Calculated properties

formula  system  functional  remark  core-level F 1s binding-energy shift (relative to F bonded to B in gaseous BF3) [eV]
HfO2 (amorphous, 6.7 surface OH per nm²)  F atom (bonded to B, and to Hf of the surface) of intact adsorbed BF3, coverage 0.84 per nm²  HSE06 ΔSCF on r2SCAN+rVV10 geometries  not checked against measurements; one small patch, and a learned potential made the glass; a bond of the surface opens  -4.14